Formula, Symmetry, Method, Result
Zn₂CoTa, "P4mm, tetragonal", DFT-r2SCAN, magnitude of m_s(Co) with SOC 1.47 μ_B
AgPtPd₄, "Fddd, orthorhombic", DFT-r2SCAN, magnitude of m_s(Pd) with SOC 0.22 μ_B; magnitude of m_s(Pt) with SOC 0.30 μ_B; total spin moment (SOC included) 1.14 μB per formula unit
MnZn₂Ac₃O₉, "P3̄m1, trigonal", r2SCAN+U, magnitude of m_s(Mn) with SOC 2.60 μ_B; total spin moment (SOC included) 4.00 μB per formula unit
NpCuBr₆, "C2, monoclinic", r2SCAN+rVV10, magnitude of m_s(Cu) with SOC 0.45 μ_B; magnitude of m_s(Np) with SOC 2.74 μ_B
MnPt2Te6, C2/m, r2SCAN+rVV10, magnitude of m_s(Mn) with SOC 3.72 μ_B; total spin moment (SOC included) 3.44 μB per formula unit
ThLaBa₂O₆, "P2₁/c, monoclinic", DFT-r2SCAN, magnitude of m_s(O) with SOC 0.12 μ_B; total spin moment (SOC included) 0.80 μB per formula unit
Hf2CoPd, C2/m, DFT-r2SCAN, magnitude of m_s(Co) with SOC 0.75 μ_B
SrUP2S8, P42/mbc, r2SCAN+rVV10, magnitude of m_s(U) with SOC 1.80 μ_B; total spin moment (SOC included) 1.88 μB per formula unit
RbTiI3, P1, r2SCAN+U+rVV10, magnitude of m_s(Ti) with SOC 1.66 μ_B
GdAt₂Cl, "C2/m, monoclinic", r2SCAN+rVV10, magnitude of m_s(Gd) with SOC 6.93 μ_B
WH₂Br₆, "C2/c, monoclinic", r2SCAN+U+rVV10, magnitude of m_s(W) with SOC 1.32 μ_B
SnFeNa₂S₄, "I4̄, tetragonal", r2SCAN+rVV10, magnitude of m_s(Fe) with SOC 3.30 μ_B; total spin moment (SOC included) 4.00 μB per formula unit
CrBiGeO₆, "P4₂nm, tetragonal", r2SCAN+U, magnitude of m_s(Cr) with SOC 2.40 μ_B
UHg₃Se₂Cl₆, "C2/m, monoclinic", r2SCAN+rVV10, magnitude of m_s(U) with SOC 1.75 μ_B; total spin moment (SOC included) 1.88 μB per formula unit
Sc₂CeLi₃Te₆, "C2/m, monoclinic", r2SCAN+rVV10, magnitude of m_s(Ce) with SOC 1.03 μ_B
CoRh2Ir, Pmmm, DFT-r2SCAN, magnitude of m_s(Co) with SOC 2.08 μ_B; magnitude of m_s(Rh) with SOC 0.24 μ_B
Fr2NiBr5, I4mm, r2SCAN+U+rVV10, magnitude of m_s(Ni) with SOC 1.27 μ_B; total spin moment (SOC included) 1.01 μB per formula unit
ULi₂Te₃, "C2/m, monoclinic", r2SCAN+rVV10, magnitude of m_s(U) with SOC 2.05 μ_B; total spin moment (SOC included) 1.92 μB per formula unit
MnYbF₅, "C2/c, monoclinic", r2SCAN+U, magnitude of m_s(Yb) with SOC 0.75 μ_B; magnitude of m_s(Mn) with SOC 4.09 μ_B; total spin moment (SOC included) 4.09 μB per formula unit
Sr4AlIrO8, P21/c, DFT-r2SCAN, magnitude of m_s(Ir) with SOC 0.73 μ_B; total spin moment (SOC included) 1.80 μB per formula unit
PuIn₂MnO₈, "Cmmm, orthorhombic", DFT-r2SCAN, magnitude of m_s(Mn) with SOC 2.49 μ_B; magnitude of m_s(Pu) with SOC 2.02 μ_B; total spin moment (SOC included) 4.90 μB per formula unit
Sn₂InSr₈, "C2/m, monoclinic", DFT-r2SCAN, magnitude of m_s(In) with SOC 0.20 μ_B; total spin moment (SOC included) 0.79 μB per formula unit
UNa₂Sb₂S₆, "C2/m, monoclinic", r2SCAN+rVV10, magnitude of m_s(U) with SOC 1.76 μ_B
In₂AuBa₆, "P2₁/c, monoclinic", DFT-r2SCAN, magnitude of m_s(In) with SOC 0.25 μ_B; total spin moment (SOC included) 1.18 μB per formula unit
NpTlH₂Br₈, "P1̄, triclinic", r2SCAN+rVV10, magnitude of m_s(Np) with SOC 2.21 μ_B
NpLa₃Rb₃Se₈, "R3̄m, rhombohedral", r2SCAN+rVV10, magnitude of m_s(Np) with SOC 2.90 μ_B
FeCaTlCl₅, "C2/c, monoclinic", r2SCAN+U+rVV10, magnitude of m_s(Fe) with SOC 3.51 μ_B
VNb₄Ta, "P3̄m1, trigonal", DFT-r2SCAN, magnitude of m_s(Ta) with SOC 0.18 μ_B; magnitude of m_s(V) with SOC 1.68 μ_B; total spin moment (SOC included) 1.68 μB per formula unit
NpIn₂CdCl₈, "P2/m, monoclinic", r2SCAN+U, magnitude of m_s(Np) with SOC 2.75 μ_B
OsLi₈O₆, "P1̄, triclinic", DFT-r2SCAN, magnitude of m_s(Os) with SOC 0.94 μ_B
AgIrF6, C2/m, DFT-r2SCAN, magnitude of m_s(Ir) with SOC 0.72 μ_B
Rb3PaNp3S8, R-3m, r2SCAN+rVV10, magnitude of m_s(Pa) with SOC 0.86 μ_B; magnitude of m_s(Np) with SOC 3.50 μ_B; total spin moment (SOC included) 12.54 μB per formula unit